Simulation summary

Calculations on CsKAg₂Te₂ [P-3m1, no. 164] with a model fitted to full electron-phonon transport (PBEsol, on bands fitted to HSE06's, with spin-orbit coupling) yield a peak thermoelectric power factor for hole doping of 10 μW/(cm K²).